1. pristine W(110), surface W atom (bonded to H and 10 W, and to B of the adsorbate; level with the adsorbate-free surface's top heavy atom; one of 2 alike) beside the adsorbed product of the step B2H6 → H* + B2H5* (B2H6 dissociates at its B-H bond), at a coverage of 0.88/nm²: r²SCAN+rVV10 (remark: the product may have lower forms) bond length W-H 1.90 Å, shortest bond length W-W 2.71 Å, longest bond length W-W 3.18 Å, bond length W-B (to the adsorbate) 2.27 Å